DFT results

RPBE//r²SCAN+rVV10 gives the reaction H* → H(g) (desorption of a radical) at a surface N adatom on H-covered InN(0001)-2×2 with N adatoms (1.30 nm² cell) (remark: not checked against measurements) a desorption energy (E_des) of 4.56 eV.